compound & symmetry & case & theory & remark & result \\
\hline
free pair of neutral lutetium and mercury atoms & - & lowest-lying state found, unrestricted orbitals & scalar-relativistic ωB97M-V & unlike r2SCAN's & net number of unpaired spins (1 Å apart) 1 \\
Ru(0001), with a quarter layer of O in hcp hollows (2×2) & - & C atom (bonded to 3 H and C; one of 8 alike) of intact adsorbed Hf(NEt2)4, coverage 0.57 per nm² & PBEsol ΔSCF on r2SCAN+rVV10 geometries & its lab check passed, but had no case like this; the hole is probably overscreened in this small cell; a charge-transfer final state, so the main line may lie higher & core-level C 1s binding energy (from the Fermi level, calibrated to one measured line) 285.04 eV \\
O/1H-WSe$_{2}$ (one O atom, pristine free-standing monolayer) & - & - & r2SCAN+rVV10 & r2SCAN+rVV10 missed the one such barrier measured; the highest hop lies on one face, not in the crossing & energy relative to the free atom (at the transition state for passing through) -0.75 eV; energy relative to ½ O2 (at the transition state for passing through) 2.05 eV \\
Cu3Pt & Pm-3m & cleavage on the (100) plane, L12 structure, cut between atomic planes 1.84 Å apart, with Cu and Pt outermost on one side and Cu on the other & r2SCAN & - & density of broken bonds 59.0 per nm²; longitudinal elastic stiffness along the plane's normal 235 GPa \\
N3≡Ga• dangling bond near the Al$_{2}$SiO$_{5}$/GaN(0001) interface & - & 0.9 Å into the GaN from interface 1, the Ga face, (0001), of GaN against Al2SiO5, total charge 0, reaction: Ga-H + H′2 → Ga-H′ + HH′ & r2SCAN+rVV10 & one path at one site in one model; not checked against measurements & energy of the initial state relative to the neutral passivated site alone and H2 in the gas 0.86 eV; energy of the transition state relative to the neutral passivated site alone and H2 in the gas 1.79 eV; energy of the final state relative to the neutral passivated site alone and H2 in the gas 1.13 eV \\
bare (010) surface of NiSi (space group Pnma, b < a and b < c) & - & N atom (in C2H6N; bonded to 2 C, and to Si and Ni of the surface) of reacted Ta(NMe2)5 (split into C8H24N4Ta (on Ni and Si) and C2H6N (on Ni and Si)), adsorbed at an areal density of 0.44/nm² & PBEsol ΔSCF on r2SCAN+rVV10 geometries & not checked against measurements; the thin slab distorts; the surface is metastable, as it has a lower form; other products may be lower & core-level N 1s binding-energy shift (relative to N bonded to 2 C and Ta in gaseous Ta(NMe2)5, a mean over 5 such atoms, after adding the adsorbate-free surface's work function) 0.75 eV \\
W2C & P-31m & interstitial Cr & r2SCAN & - & Bader charge of Cr 0.57 e; magnetic moment of Cr 0 μB; relaxation volume 11.1 Å³; shortest Cr-C distance 2.13 Å; shortest Cr-W distance 2.27 Å \\
a shorted capacitor of polar (Pca21) HfO2 (001) between Zr(0001) electrodes & - & 8 cation planes thick, hcp Zr strained to fit the film, abrupt single-domain model, polarization counted from cubic fluorite, at the interface that the polarization points toward & r2SCAN+rVV10 & not checked against measurements; the electrode is strained by up to 7.1%; an electrode reconstructed & distance from the film's outermost cations to the electrode's first plane 2.72 Å; buckling of the electrode's first plane 1.40 Å; Bader charge of the nearer half of the electrode 4.93 e/nm²; mean Bader charge of the film's outermost O -1.37 e; greatest height of the film's O beyond its outermost cations 1.61 Å \\
silicon-rich hydrogenated amorphous silicon nitride (SiN:H) with 13% H (modelled as Si52N56H16) & - & reaction Si-H + HBr → Si-Br + H2 of one molecule with one Si-H bond, at one 1.48 Å bond picked as typical, with the attacked Si bonded to 1 H and 3 N, and the leaving H to 1 Si & r2SCAN+rVV10 & the glass is a bond-switching model & calculated gap of the cell at Γ (before the molecule comes) 2.65 eV \\
α-cristobalite SiO$_{2}$(101) with 4.9 × 10¹⁴ OCH$_{3}$ cm⁻² & - & etch step (*O)3Si(OCH3) + H2O(g) → (*O)3Si(OH) + CH3OH(g) (H2O replacing OCH3), cell area 1.63 nm² & r2SCAN+rVV10 & - & highest occupied level of the slab (after the step, with any gaseous product gone, relative to vacuum) -6.82 eV; lowest unoccupied level of the slab (after the step, with any gaseous product gone, relative to vacuum) -0.64 eV; change in the cell's outward dipole (after the step, with any gaseous product gone, from the surface before the step) -0.14 e Å \\
gas-phase dissociative electron attachment e⁻ + BMe2(dmp) → BMe2 + dmp⁻ & - & dmp: 3-dimethylaminopropyl & r2SCAN-D4//ωB97X-D3(BJ) & not checked against measurements & thermochemical threshold energy at 0 K 4.61 eV \\
a Si vacancy near the interface of SiO2 on the polar faces of 4H-SiC (model 4) & - & 6.4 Å into the 4H-SiC from interface 2, the C face, (000-1), of 4H-SiC against SiO2, at a site bonded to 4 C & HSE06 & one site in one model & net spin moment (charge state -2) 2 μB; shortest distance across the vacancy, C-C (charge state -2) 3.29 Å; largest Hirshfeld spin of one atom, on C (charge state -2) 0.54 μB \\
zinc-blende GaAs & F-43m & Os on Ga's site, in its lowest form at each charge & DD-r2SCAN & - & lowest principal value of the elastic dipole (positive if it expands the crystal) (charge 0) -3.1 eV; middle principal value of the elastic dipole (positive if it expands the crystal) (charge 0) -2.9 eV; highest principal value of the elastic dipole (positive if it expands the crystal) (charge 0) 2.9 eV \\
conversion of surface-bound MoF$_{6}$ and Si(CH$_{3}$)$_{3}$ into surface-bound MoF$_{5}$ and SiF(CH$_{3}$)$_{3}$ on Mo(110) & - & - & optB88-vdW//rev-vdW-DF2 & this method puts whole depositions too far uphill; an adsorbed state has a lower form, perhaps behind a barrier & reaction energy (each species adsorbed separately) -1.41 eV \\
a 5-atom Ag cluster on hydroxylated monoclinic HfO2(-111), with 2.3 terminal OH and 2.3 bridging OH per nm² & - & unreacted with the surface & r2SCAN+rVV10 & this method missed its lab check & energy of the heaped or upright form less the flat-lying form 0.25 eV \\
a-In–Ga–Zn–O with cation ratio In:Ga:Zn = 1:2:1 & - & O atom (bonded to 3 Ga at 1.86 to 1.92 Å), sample 6, generated by quenching, no defect introduced & r2SCAN with semicore states & such values missed their lab check; a learned potential made the glass & quadrupole coupling C_Q of ¹⁷O 6.18 MHz \\
polar orthorhombic (Pca21) Hf$_{0.5}$Zr$_{0.5}$O$_{2}$ with Ti on 12.5% of the cation sites & - & biaxially strained (0%) (111) film, single Hf$_{14}$Zr$_{14}$Ti$_{4}$O$_{64}$ SQS, coherent polarization reversal, O-crossing path through Pbcm (cation planes traversed) & r2SCAN+rVV10 & this method missed its lab check; real films switch at far lower fields & intrinsic coercive field from the path's steepest slope (forward) 13.4 MV/cm; intrinsic coercive field from the path's steepest slope (backward) 13.9 MV/cm \\
trinickel silicide (Ni$_{3}$Si) & Pm$\bar{3}$m & vacancy-assisted Bi migration, from substitutional Bi on the Ni sublattice plus an Ni vacancy, the most stable pair having Bi on an Si site & optB86b-vdW on r2SCAN geometries & not checked against measurements; an upper bound; activation energies built on it missed their lab check & migration barrier (in all three dimensions) 2.19 eV; top of the highest hop in which the guest moves (above the lowest guest-vacancy pair) 1.28 eV \\
VOCl$_{2}$···CH$_{3}$Cl product complex formed by gas-phase abstraction from VOCl$_{3}$ by CH$_{3}$ & - & spin doublet & ωB97X-D3(BJ) & - & V-Cl distance (bond that the reaction breaks) 2.41 Å; V-Cl Mayer bond order (bond that the reaction breaks) 0.47; C-Cl distance (bond that the reaction forms) 1.79 Å; C-Cl Mayer bond order (bond that the reaction forms) 0.89 \\
amorphous In-Ga-Zn oxide (In:Ga:Zn = 10:1:1) & - & O atom (bonded to 3 In and 1 Zn; 2.66 Å from the defect) at interstitial H (charge -1; as a hydroxyl; nearest metals In at 2.4 Å, In at 2.7 Å, In at 2.8 Å, Ga at 2.9 Å and In at 3.4 Å) & r2SCAN & not checked against measurements; a learned potential made the glass; the structure isn't a minimum in HSE06; it may ionize in a larger cell; metals trap two of the electrons, and in HSE06 such forms are almost never as stable as charge +1; includes a lasting rearrangement of the glass; without the cell's charged background, about 0.2 eV higher per unit of positive charge; with the core hole its sign may differ & initial-state O 1s binding-energy shift (relative to its element's mean in the defect-free film) -0.44 eV; initial-state O 1s binding-energy shift (relative to the same atom without the defect) -0.42 eV \\
cubic SrTiO$_{3}$:Sn (Pm-3m) with Sn_Ti on 3.7% of Ti sites, 6.2×10²⁰ cm⁻³ & - & periodically repeated neutral dopants, lattice constants fixed at the undoped r2SCAN values, no SOC & LAK on r2SCAN geometries & not checked against measurements; forms that distort the whole host were lower & calculated gap between the doped cell's filled and empty bands (at the sampled k-points) 2.529 eV \\
Ga–O bond cleavage in Ga(OH)F(H$_{2}$O)-OGa(OH)$_{2}$(H$_{2}$O) (a cluster model of Ga$_{2}$O$_{3}$) by HCl in aqueous solution & - & 3 additional explicit water molecules, 1 M preassociated etchant, incoming ligand binds to the metal first & LC-ωPBE-D3(BJ)/SMD//B3LYP-D4 & this method missed its lab check; the change with temperature is unreliable; the metal has fewer neighbors than in many solids, so may react far more easily than its film; the metal may hold too few waters; ωB97M-V's barriers on metals are below measured ones; forms with a further bridge, which can be much lower, were left out & log10 of the Eyring rate per bond in s⁻¹ (80 °C, 1 mol/L of preassociated etchant) 5.6 \\
pristine Co(0001) & - & surface Co atom (bonded to 9 Co, and to Si of the adsorbate; level with the adsorbate-free surface's top heavy atom) beside the adsorbed product of the step SiH3(NiPr2) → SiH3* + NiPr2*, adsorbed at an areal density of 1.19/nm² & RPBE ΔSCF on r2SCAN+rVV10 geometries & its lab check passed, but had no case like this; its calibration, in a metal, may not carry over; the product may have lower forms; about the mean of a spin-split line & core-level Co 2p3/2 binding energy (from the Fermi level, calibrated to one measured line) 778.25 eV \\
bond cleavage in Mo(NH$_{2}$)(PF$_{3}$)* yielding Mo(NH)(PF$_{3}$)* and H* on the Mo/N-terminated (001) facet of β-phase Mo$_{2}$N & - & - & optB88-vdW//rev-vdW-DF2 & this method puts whole depositions too far uphill & reaction energy (each species adsorbed separately) -0.01 eV \\
reaction 19/13 ZrAl3(s) + ZrCpCl3(g) → 11/13 Al4C3(s) + AlCl3(s) + 32/13 ZrC(s) + 5/2 H2(g) & - & - & rev-vdW-DF2 & this method missed its lab check, putting depositions too far uphill & electronic reaction energy -2.57 eV; reaction free energy with each gas at 1 bar (200 °C) -3.41 eV; reaction free energy with each gas at 1 bar (300 °C) -3.46 eV; reaction free energy with each gas at 1 bar (400 °C) -3.52 eV \\
clean (110) surface of NiAl & - & Cl atom (bonded to W, and to Ni of the surface) of intact adsorbed WCl6, adsorbed at an areal density of 1.08/nm² & r2SCAN on r2SCAN+rVV10 geometries & partly dissociated, with a bond stretched by over 18%; may be in another magnetic state; at best metastable, as a reacted form is lower & Bader charge of Cl (ground state) -0.50 e; Bader charge of Cl (with the core hole, counting its charge) -0.04 e; adsorbate's gain of Bader electrons with the core hole (which overstates the charge transfer) 0.72 \\
4H-carborundum & - & Pt at an interstitial site (Pt$_\text{i}$), 4H polytype, charge -1, spin 1/2, about C1 symmetry, nucleus: Pt with 3 C at 2.01 to 2.30 Å and 5 Si at 2.13 to 2.60 Å, part of the defect, 2.13 Å from the atom with the most spin & HSE06 & transition-metal guests' couplings missed their lab check & isotropic ¹⁹⁵Pt hyperfine coupling a -24.7 MHz; axial ¹⁹⁵Pt hyperfine coupling b (A∥ = a + 2b) 19.0 MHz \\
Ir(EtCp)(CO)2 adsorbed on Ir(111) precovered with 1.9 (EtCp) per nm² & - & supercell area of 1.61 nm² & rev-vdW-DF2 & an adsorbate's ring lies on the surface, and has nearly left its metal & shortest bond from adsorbate Ir to surface Ir 2.58 Å; shortest bond from adsorbate C to surface Ir 1.97 Å; longest C-C bond length within the adsorbate 1.54 Å; longest Ir-C bond length within the adsorbate 2.15 Å; longest C-O bond length within the adsorbate 1.20 Å \\
monoclinic zirconium oxide & - & W on the Zr site (WZr), charge +1, spin 1/2, about C1 symmetry, nucleus: O with 1 W at 2.09 Å and 3 Zr at 2.20 to 2.32 Å, 2.09 Å from the atom with the most spin & DD-PBE0 on HSE06 geometries & - & isotropic ¹⁷O hyperfine coupling a 0.07 MHz; axial ¹⁷O hyperfine coupling b (A∥ = a + 2b) -5.74 MHz; quadrupole coupling eQVzz/h of ¹⁷O -2.68 MHz; net spin on the atom (in its Voronoi cell) 0.042 electrons \\
a-In–Ga–Zn–O with cation ratio In:Ga:Zn = 4:1:1 & - & O atom (bonded to 4 In; 2.46 Å from the defect) at interstitial H (charge -1; as a hydroxyl; nearest metals Ga at 2.4 Å, In at 2.7 Å, In at 2.7 Å, In at 2.9 Å and In at 3.1 Å) & LAK on r2SCAN geometries & such values missed their lab check; a learned potential made the glass; metals trap two of the electrons, and in HSE06 such forms are almost never as stable as charge +1; includes a lasting rearrangement of the glass & quadrupole coupling C_Q of ¹⁷O 2.58 MHz \\
amorphous gallium-zinc oxide (1:5 Ga:Zn) & - & Zn atom (bonded to 4 O at 1.96 to 2.14 Å), sample 7, generated by quenching, no defect introduced & LAK on r2SCAN geometries & such values missed their lab check; a learned potential made the glass; the sign means little, as η is near 1 & quadrupole coupling C_Q of ⁶⁷Zn 21.9 MHz \\
GaSb & F-43m & in tension along [110], other stresses relaxed & r2SCAN & - & true tensile stress (at 25% tensile strain) 9.39 GPa; true tensile stress (at 27.5% tensile strain) 9.20 GPa \\